PBEsol predicts that the (001) surface of FeB (space group Pnma) (9.9 Å film) has a N(E) within ~0.2 eV of E$_{F}$ of 0.683 states/eV per atom, a spin polarisation of the electronic states near the Fermi level of -53.80 % and a maximum local spin moment of 1.982 μB.
PBE+D3(BJ) predicts that a sheet of Cu3Bi2 (space group P-3m1) (2 layers) (remark: doubtful) has a N(E) within ~0.2 eV of E$_{F}$ of 0.396 states/eV per atom.
optB88-vdW predicts that alpha-TiCl$_{3}$ has a N(E) within ~0.2 eV of E$_{F}$ of 0.713 states/eV per atom, a spin polarisation of the electronic states near the Fermi level of 99.99 % and a maximum local spin moment of 0.927 μB.
WC gives a (10$\bar{1}$1) slab of rhombohedral Ca$_{2}$N (space group R$\bar{3}$m) (9.1 Å thick film) a N(E) within ~0.2 eV of E$_{F}$ of 0.378 states/eV per atom.
LDA predicts that a (111) slab of cubic IrSn$_{2}$ (space group Fm$\bar{3}$m) (3.7 Å thick film) has a N(E) within ~0.2 eV of E$_{F}$ of 0.412 states/eV per atom.
PBEsol gives the (001) surface of CdO (space group Fm-3m) (4.7 Å film) a N(E) within ~0.2 eV of E$_{F}$ of 0.073 states/eV per atom.
PBE gives a (111) slab of cubic Ag (space group Fm$\bar{3}$m) (7.2 Å thick film) (remark: doubtful) a N(E) within ~0.2 eV of E$_{F}$ of 0.307 states/eV per atom.
rev-vdW-DF2 gives a (010) slab of monoclinic ordered Ta$_{0.5}$Nb$_{0.5}$Al$_{3}$ (space group C2/m) (9.6 Å thick film) a N(E) within ~0.2 eV of E$_{F}$ of 0.447 states/eV per atom.